First-principles data

BAl₄As₄Sb [Imm2, no. 44]; GGA-PBEsol (remark: doubtful); hole effective mass (harmonic mean over directions) 0.354 mₑ
TiAl₂Si [Cmcm, no. 63], with the lattice vectors of ZrAl₂Si; AM05; N(E) within ~0.2 eV of E_F 0.339 states/eV per atom
GaAlO₂ [R3̄m, no. 166]; r²SCAN; lattice parameter a 2.801 Å; c-axis length 18.18 Å; mass per unit volume 5.189 g/cm^3; nearest-neighbor distance averaged over all atoms 1.931 Å; d_min(Al–first shell) 1.891 Å; longest Al bond length in the first coordination shell 1.891 Å
AlBN₂ [R3m, no. 160], pressurized to 1.5 GPa; DFT-LDA; volume 8 Å³/atom
ZnTiO₃ (zinc metatitanate) [Cmc2₁, no. 36]; SevenNet-0+D3(BJ) (machine-learned potential); lowest zone-centre optic mode frequency (negative when imaginary) 44.34 cm-1
CrMn2Ru [Fm-3m]; r²SCAN; N(E) within ~0.2 eV of E_F 0.921 states/eV per atom; ⟨v_F⟩ 2.447 10⁵ m/s; spin polarization near the Fermi level 62.99 %; largest local magnetic moment (spin contribution) 3.735 μB
Ba₃SrAsBiO [Imm2, no. 44]; r2SCAN+D3(BJ)-ATM; conduction-band effective mass 0.23 mₑ
ScTlS₂ [R3̄m, no. 166]; DFT-LDA; computed min. direct gap 1.464 eV
B₂PAs [P4̄m2, no. 115], -3.6% [100] uniaxial strain; HSE; computed min. direct gap 1.599 eV
CsAsTe2 [R3m]; r²SCAN; computed min. direct gap 1.317 eV
Pb₄SSe₂Te [R3m, no. 160]; HSE (remark: doubtful); hole effective mass (harmonic mean over directions) 0.140 mₑ
RbNaMgO2 [C2/c]; TM; conduction-band effective mass 0.35 mₑ